CaSbTe2 [P4/mmm] (wavelength: 800, thickness: 10) was studied in PBEsol, where its metric chroma (C*) equals 15, its integrated solar absorptance A_sol of an optically flat surface equals 30 %, its visible light transmittance of a film 10 nm thick equals 51 %, its energy width of the hyperbolic regime equals 0.00 eV and its absolute reflectance anisotropy between polarizations at 800 nm equals 3 points.
Within r2SCAN, Li2RhCu [P-6m2] (wavelength: 633, thickness: 10) is found to have a metric chroma (C*) of 3, an integrated solar absorptance A_sol of an optically flat surface of 31 %, a visible light transmittance of a film 10 nm thick of 29 %, an energy width of the hyperbolic regime of 0.85 eV and an absolute reflectance anisotropy between polarizations at 633 nm of 27 points.